compound	space group	theory	result	observed
GeO6Sn2	P21/c, #14	r2SCAN meta-GGA	theoretical density 6.79 g cm⁻³; energy relative to competing phases 42 meV per atom; atomization energy per atom 4.82 eV per atom	-
BiNb2S4Sn	P-3m1, #164	r2SCAN+rVV10	theoretical density 6.26 g cm⁻³; energy relative to competing phases 50 meV per atom; atomization energy per atom 4.93 eV per atom; density of states at the Fermi level 0.39 per eV per atom	-
MgScTe2	R-3m, #166	r2SCAN meta-GGA	theoretical density 5.18 g cm⁻³; energy relative to competing phases 125 meV per atom; atomization energy per atom 3.66 eV per atom; density of states at the Fermi level 0.69 per eV per atom	-
Bi4Mn2Ni2Rh	P42/m, #84	r2SCAN meta-GGA	theoretical density 9.89 g cm⁻³; energy relative to competing phases 169 meV per atom; atomization energy per atom 3.41 eV per atom; density of states at the Fermi level 0.59 per eV per atom	-
AlCaLiMg2N4Sr	P21/m, #11	r2SCAN meta-GGA	theoretical density 3.43 g cm⁻³; energy relative to competing phases 18 meV per atom; atomization energy per atom 4.20 eV per atom	-
Ti2Ge3Si	Pmma	r2SCAN meta-GGA	theoretical density 6.05 g cm⁻³; energy relative to competing phases 53 meV per atom; atomization energy per atom 4.70 eV per atom; density of states at the Fermi level 0.25 per eV per atom	-
IrPt2RbSe6	C2/m, #12	r2SCAN+rVV10	theoretical density 6.63 g cm⁻³; energy relative to competing phases 2 meV per atom; atomization energy per atom 4.28 eV per atom	-
Au2Hf3N2	P3m1, #156	r2SCAN meta-GGA	theoretical density 15.01 g cm⁻³; atomization energy per atom 6.18 eV per atom; density of states at the Fermi level 0.34 per eV per atom	-
trinickel diarsenide (Ni3As2)	Pnma, #62	GGA-PBEsol	theoretical density 8.45 g cm⁻³; energy relative to competing phases 106 meV per atom; density of states at the Fermi level 0.64 per eV per atom	Ni3As2 (tetragonal): density = 7.86 g/cm³ (273 K)
AgPdPt	P-3m1, #164	r2SCAN meta-GGA	theoretical density 14.45 g cm⁻³; energy relative to competing phases 45 meV per atom; atomization energy per atom 4.23 eV per atom; density of states at the Fermi level 0.95 per eV per atom	-
CsBa2Ta3O10	P4/mmm	r2SCAN+rVV10	theoretical density 7.50 g cm⁻³; energy relative to competing phases -1 meV per atom; atomization energy per atom 6.90 eV per atom	-
Ag8Al7TcF32	P-1	r2SCAN meta-GGA	theoretical density 4.82 g cm⁻³; atomization energy per atom 4.54 eV per atom	-
Al6Bi2Co8Na	P4/mmm, #123	r2SCAN meta-GGA	theoretical density 7.19 g cm⁻³; atomization energy per atom 4.10 eV per atom; density of states at the Fermi level 0.285 per eV per atom	-
AgAs2O8Zn2	P-1, #2	r2SCAN meta-GGA	theoretical density 5.22 g cm⁻³; energy relative to competing phases -5 meV per atom; atomization energy per atom 3.93 eV per atom	-
Ta7SnO	I-4m2	r2SCAN meta-GGA	theoretical density 15.25 g cm⁻³; energy relative to competing phases 159 meV per atom; atomization energy per atom 7.26 eV per atom; density of states at the Fermi level 0.61 per eV per atom	-
Ta3Ni11Te2	I4/mmm	r2SCAN meta-GGA	theoretical density 10.47 g cm⁻³; energy relative to competing phases 3 meV per atom; atomization energy per atom 5.28 eV per atom; density of states at the Fermi level 0.41 per eV per atom	-
NaBiSiO5	Pnma	r2SCAN meta-GGA	theoretical density 5.37 g cm⁻³; energy relative to competing phases 92 meV per atom; atomization energy per atom 4.65 eV per atom	-
Nb6AsS7	P-6	r2SCAN meta-GGA	theoretical density 5.11 g cm⁻³; energy relative to competing phases 30 meV per atom; atomization energy per atom 5.65 eV per atom; density of states at the Fermi level 0.36 per eV per atom	-
B3NbO7	Cm, #8	r2SCAN meta-GGA	theoretical density 3.88 g cm⁻³; atomization energy per atom 6.63 eV per atom	-
calcium ferrite-type CaAl2O4	Pnma	r2SCAN meta-GGA	theoretical density 3.99 g cm⁻³; energy relative to competing phases 31 meV per atom; atomization energy per atom 6.24 eV per atom	CaAl2O4 (monoclinic, P21/c): density = 2.98 g/cm³ (298 K)
As2Sb4SeTe2	P-3m1, #164	r2SCAN+rVV10	theoretical density 6.22 g cm⁻³; energy relative to competing phases 28 meV per atom; atomization energy per atom 2.86 eV per atom; density of states at the Fermi level 0.06 per eV per atom	-
Co3CrHf2	R-3m, #166	r2SCAN meta-GGA	theoretical density 11.44 g cm⁻³; energy relative to competing phases 121 meV per atom; atomization energy per atom 5.23 eV per atom; density of states at the Fermi level 0.84 per eV per atom	-
IrK7O24Ta7Y	P1, #1	r2SCANh	theoretical density 7.28 g cm⁻³	-
ordered BeGeAs0.5P1.5	Pc, #7	r2SCAN meta-GGA	theoretical density 3.81 g cm⁻³; energy relative to competing phases 5 meV per atom; atomization energy per atom 3.86 eV per atom	-
Bi2Mg8O11	C2	r2SCAN+U	theoretical density 5.53 g cm⁻³; energy relative to competing phases 30 meV per atom	-
CrN2V	P63/mmc, #194	r2SCAN meta-GGA	theoretical density 6.27 g cm⁻³; energy relative to competing phases 65 meV per atom; atomization energy per atom 5.48 eV per atom; density of states at the Fermi level 0.09 per eV per atom	-
Be31HgTe32	P-43m, #215	r2SCAN meta-GGA	theoretical density 5.14 g cm⁻³; atomization energy per atom 3.43 eV per atom	-
RuIr2Al2Si	P4mm	GGA-PBEsol	theoretical density 12.03 g cm⁻³; energy relative to competing phases 54 meV per atom; density of states at the Fermi level 0.26 per eV per atom	-
Ca4ClKSb3Se4Y3Zr	P4/nmm, #129	DFT-LDA	theoretical density 4.85 g cm⁻³; energy relative to competing phases 38 meV per atom; density of states at the Fermi level 0.24 per eV per atom	-
Ir2Rh	Immm, #71	r2SCAN meta-GGA	theoretical density 19.24 g cm⁻³; energy relative to competing phases -5 meV per atom; atomization energy per atom 6.59 eV per atom; density of states at the Fermi level 0.92 per eV per atom	-
La2O4	C2/m, #12	GGA-PBEsol	theoretical density 6.04 g cm⁻³; energy relative to competing phases 115 meV per atom	-
manganese mononitride (MnN)	P4/mmm, #123	r2SCAN+U	theoretical density 5.19 g cm⁻³; energy relative to competing phases 92 meV per atom; density of states at the Fermi level 0.24 per eV per atom	-